[PBEsol] ScOBr, Sc(Br)^{0} in a sheet, 24-atom cell (remark: doubtful): electron work function = 2.87 eV